Calculated properties

Cl<sub>6</sub>GeK<sub>2</sub>Sn in R3, no. 146 was studied in r²SCAN+rVV10 shifted to the HSE06 gap, where its index of refraction at 589 nm for light polarized perpendicular to the c-axis equals 1.97 and its real part of the refractive index for E ∥ c at 589 nm equals 1.95.

Within r²SCAN+rVV10 shifted to the HSE06 gap, barium lutetium telluride (BaLu<sub>2</sub>Te<sub>4</sub>) in Pnma, no. 62 is found to have a real part of the refractive index for E ∥ a at 589 nm of 3.06, an index of refraction along b at a wavelength of 589 nm of 3.19 and a real part of the refractive index for E ∥ c at 589 nm of 3.13.

aramayoite (Ag<sub>3</sub>BiS<sub>6</sub>Sb<sub>2</sub>) was studied in r²SCAN shifted to the HSE06 gap, where its refractive index n at 51° from [010] (λ = 589 nm) equals 3.58, its real part of the refractive index at 589 nm with the electric field 31° off the a axis equals 3.63 and its refractive index n at 48° from [010] (λ = 589 nm) equals 3.76.

Within r²SCAN shifted to the HSE06 gap, magnesium vanadium oxide (Mg<sub>2</sub>V<sub>2</sub>O<sub>7</sub>) in C2/c, no. 15 is found to have a principal refractive index at 589 nm (axis close to the bc-plane normal) of 1.91, a refractive index at 589 nm at 4° to the c axis of 1.99 and an index of refraction along b at a wavelength of 589 nm of 1.99.

Within r²SCAN+rVV10 shifted to the HSE06 gap, ilmenite O<sub>3</sub>SnTi is found to have an index of refraction at 589 nm for light polarized perpendicular to the c-axis of 2.58 and a real part of the refractive index for E ∥ c at 589 nm of 2.39.

K<sub>2</sub>S<sub>7</sub>Sb<sub>4</sub> in C2/c, no. 15 was studied in r²SCAN+rVV10 shifted to the HSE06 gap, where its real part of the refractive index at 589 nm with the electric field 23° off the a axis equals 2.70, its index of refraction along b at a wavelength of 589 nm equals 2.92 and its refractive index at 589 nm at 18° to the c axis equals 3.19.

strontium tantalum oxide (Sr<sub>2</sub>Ta<sub>2</sub>O<sub>7</sub>) in C2/m, no. 12 was studied in r²SCAN shifted to the HSE06 gap, where its refractive index at 589 nm normal to the bc plane equals 1.77, its real part of the refractive index for E ∥ c at 589 nm equals 1.79 and its index of refraction along b at a wavelength of 589 nm equals 1.82.

GeOSe in P-4, no. 81 was studied in r²SCAN shifted to the HSE06 gap, where its index of refraction at 589 nm for light polarized perpendicular to the c-axis equals 2.43 and its real part of the refractive index for E ∥ c at 589 nm equals 2.30.